crystal & symmetry & system & theory & remark & E_form [eV per atom] \\
\hline
Cr2Te3 & R-3 & - & DFT-r2SCAN & doubtful: it includes the strain energy of another functional's geometry & -0.38 \\
W3MoS6Se2 & #156 & - & PBE+D3(BJ) & - & -0.86 \\
CoAgAlAs & #6 & - & PET-OMat-S (machine-learned potential) & - & -0.05 \\
SrPbMn4O6 & #65 & - & r²SCAN+rVV10 & doubtful: it includes the strain energy of another functional's geometry & -1.92 \\
Pb2SnTiO6 & #25 & - & DFT-PBE & - & -1.82 \\
Pb2SnS2Se & #107 & - & DFT-PBEsol & - & -0.50 \\
HgSiNBi & #156 & - & DFT-PBE & - & 0.48 \\
WHfC2 & R-3m & - & DFT (LDA) & - & -0.54 \\
Cu3Ag3Sn2 & #6 & - & PET-OMat-S (machine-learned potential) & - & 0.12 \\
LaAgSb2 & #129 & - & SevenNet-l3i5 (machine-learned potential) & - & -0.76 \\
NbW7 & #65 & - & MACE-MPA-0 (machine-learned potential) & - & -0.03 \\
Ga2Pt & #123 & - & DFT-PBE & - & -0.30 \\
Pt2SSe3 & Pm & Pm order with 33% unlike pairs & SevenNet-l3i5 (machine-learned potential) & doubtful: it includes the strain energy of another functional's geometry & -0.36 \\
Ca4SiIBr3 & #215 & - & PET-OMat-S (machine-learned potential) & - & -1.24 \\
Pb2ZrSnO6 & #99 & - & DFT-r2SCAN & doubtful: it includes the strain energy of another functional's geometry & -2.19 \\
MgCd5Se3Te3 & #156 & - & PET-OMat-S (machine-learned potential) & - & -0.62 \\